- B1 LiH, Co$_{\mathrm{Li}}$, 1 in every 27 substituted: AM05 calculated energy separation between the highest filled and lowest empty states 0.676 eV
- Mo4S3Se5 (P3m1): GFN1-xTB (tight binding) (remark: doubtful: it relaxed to a cell whose proportions differ from the given one's by over 8%) calculated energy separation between the highest filled and lowest empty states 0.119 eV
- hexagonal InN, Cd$_{\mathrm{In}}$, 1 in every 18 substituted: HSEsol calculated energy separation between the highest filled and lowest empty states 0.144 eV, largest atomic spin magnetic moment 0.226 Bohr magnetons
- ordered InP$_{0.4}$As$_{0.2}$Sb$_{0.4}$ (Cm), Sb$_{\mathrm{In}}^{0}$ (next to 3 P and 1 Sb), 30-atom simulation cell: GGA-PBEsol calculated energy separation between the highest filled and lowest empty states 0.000 eV
- ordered Ga$_{0.5}$In$_{0.5}$N (P3m1), H$_{\mathrm{i}}^{0}$, 36-atom simulation cell: GGA-PBEsol calculated energy separation between the highest filled and lowest empty states 0.000 eV
- PbSnSe2 (P1): HSE06 (remark: doubtful: the step to a band edge, which was taken from another method's bands, may not hold here) calculated energy separation between the highest filled and lowest empty states 0.000 eV
- ordered Hg$_{0.5}$Zn$_{0.5}$S$_{0.5}$Se$_{0.5}$ (R3m), Au$_{\mathrm{Hg}}$, 14.3% Au-doped, at a (0001) biaxial strain of +3% (ordered structure's axes): GGA-PBE calculated energy separation between the highest filled and lowest empty states 0.000 eV
- CdZn$_{2}$Te$_{3}$ (P3m1), As$_{\mathrm{Te}}$ (next to 1 Cd and 3 Zn), doped with 16.7% arsenic: GGA-PBE calculated energy separation between the highest filled and lowest empty states 0.000 eV
- CuInSe$_{2}$ (P$\bar{4}$m2), Sn$_{\mathrm{In}}$, 1 in every 8 substituted: GGA-PBE calculated energy separation between the highest filled and lowest empty states 0.000 eV
- GaGe8Si3 (P1), far pair: GFN1-xTB (tight binding) calculated energy separation between the highest filled and lowest empty states 0.000 eV
- gamma-InSe (R3m): LDA calculated energy separation between the highest filled and lowest empty states 0.161 eV
- Sn3PtSe8 (P-3m1): rev-vdW-DF2 calculated energy separation between the highest filled and lowest empty states 0.000 eV
- Ca2AuN (P21/m), neutral O interstitial, 32-atom cell: GGA-PBEsol calculated energy separation between the highest filled and lowest empty states 0.000 eV
- Hg2Zn3S2Te3 (Cm), neutral S vacancy (next to 4 Hg), 30-atom cell: LDA calculated energy separation between the highest filled and lowest empty states 0.000 eV
- ordered InSe$_{0.5}$S$_{0.5}$ (R3m), P$_{\mathrm{S}}$ (site 1 of 2), 1 in every 8 substituted: LDA calculated energy separation between the highest filled and lowest empty states 0.000 eV
- Ba$_{2}$Ge (Pnma), Sr$_{\mathrm{Ba}}$ (4-fold site), doped with 6.25% strontium: rev-vdW-DF2 (remark: doubtful: the k-points may have missed a band edge, or a crossing of bands) calculated energy separation between the highest filled and lowest empty states 0.066 eV
- ordered Si$_{0.125}$Ge$_{0.875}$ (R3m), with +1.6% equibiaxial strain applied parallel to (111): optB88-vdW calculated energy separation between the highest filled and lowest empty states 0.000 eV
- In2CS (R3m), Ti substituting for In (4-fold site), 1 in 14: GGA-PBEsol calculated energy separation between the highest filled and lowest empty states 0.000 eV
- ordered In$_{0.5}$Ga$_{0.5}$AlO$_{3}$ (R3), N$_{\mathrm{O}}$ (3-fold site), doped with 8.33% nitrogen: HSE06@PBE calculated energy separation between the highest filled and lowest empty states 2.275 eV, net spin magnetisation per cell 1 Bohr magnetons, largest atomic spin magnetic moment 0.267 Bohr magnetons
- ordered In$_{0.4}$Ga$_{0.6}$As (Cm), Ge$_{\mathrm{In}}$ (site 1 of 2), doped with 25% germanium: optB88-vdW calculated energy separation between the highest filled and lowest empty states 0.000 eV
- Al$_{6}$P$_{5}$As (P3m1), v$_{\mathrm{P}}^{0}$ (site 2 of 5), 48-atom simulation cell: GGA-PBEsol (remark: doubtful: the moment doesn't fit the electron count, so bands are partly filled on this k-mesh) calculated energy separation between the highest filled and lowest empty states 0.000 eV
- Cd$_{6}$Se$_{5}$Te (P3m1), Ga$_{\mathrm{Cd}}$ (site 3 of 6), 1 in every 18 substituted: LDA (remark: doubtful: the moment doesn't fit the electron count, so bands are partly filled on this k-mesh) calculated energy separation between the highest filled and lowest empty states 0.000 eV
- Se (P3$_{1}$21), Bi$_{\mathrm{Se}}$, 1 in every 27 substituted: revPBE+D3(BJ) calculated energy separation between the highest filled and lowest empty states 0.000 eV
- ordered Ge$_{0.375}$Si$_{0.625}$ (R3m), Bi$_{\mathrm{Ge}}$ (site 2 of 3), 1 in every 12 substituted: GGA-PBEsol calculated energy separation between the highest filled and lowest empty states 0.000 eV
- In2AlAs2Sb (Imm2): LDA calculated energy separation between the highest filled and lowest empty states 0.072 eV
- KAuCl4 (#14): HSE06@PBE calculated energy separation between the highest filled and lowest empty states 2.819 eV
- ordered Sn$_{1.5}$Ge$_{1.5}$N$_{4}$ (R$\bar{3}$m), Al$_{\mathrm{Ge}}$ (4-fold site), 1 in every 6 substituted: r²SCAN calculated energy separation between the highest filled and lowest empty states 0.000 eV
- ordered W$_{0.5}$Mo$_{0.5}$Se$_{1.5}$Te$_{0.5}$ (P3m1), Bi$_{\mathrm{Mo}}$, 1 in every 4 substituted: SCAN calculated energy separation between the highest filled and lowest empty states 0.000 eV
- Sn2GeSi5 (Pm): r²SCAN calculated energy separation between the highest filled and lowest empty states 0.071 eV
- Cd2PI (R3m), Si substituting for P, 1 in 7: HSEsol (remark: doubtful: the step to a band edge, which was taken from another method's bands, may not hold here) calculated energy separation between the highest filled and lowest empty states 0.000 eV
- Cd$_{2}$Mn$_{3}$Te$_{5}$ (Cm): GGA-PBEsol (remark: not the ground state) calculated energy separation between the highest filled and lowest empty states 0.051 eV
- KMgP (Cmme), H$_{\mathrm{i}}^{0}$, 24-atom supercell, -4.5% in-plane biaxial strain, (110)-oriented in the ordered crystal's frame: HSE06@PBE calculated energy separation between the highest filled and lowest empty states 0.790 eV, largest atomic spin magnetic moment 0.079 Bohr magnetons